Calculated properties

Formula	Symmetry	Functional	Remark	Hole effective mass mh* harmonically averaged over directions [m₀]
CdAt2	R-3m	DFT (LDA)	doubtful	0.748
In2ZrCl6	P-3m1, no. 164	r²SCAN+rVV10	-	0.890